NiCo₂ [#8], +1% axial strain in the [001] direction by r2SCAN → average DOS within approximately ±0.2 eV of the Fermi level 0.824 states/eV per atom, spin polarization near the Fermi level -69.51 %, maximum site-projected spin moment 1.899 Bohr magnetons, E(ε) − E(0) 0.786 meV per atom, tension-positive uniaxial stress 2.547 GPa